Calculated properties

According to r²SCAN+rVV10, orthorhombic Sc3Sb2Se (space group Immm) has a lowest plasma frequency of any direction of 3.53 eV, a highest plasma frequency of any direction of 3.86 eV, a plasma frequency along a of 3.54 eV, a plasma frequency along b of 3.86 eV, a plasma frequency along c of 3.53 eV and a root-mean-square Fermi velocity of 5.82 10⁵ m/s.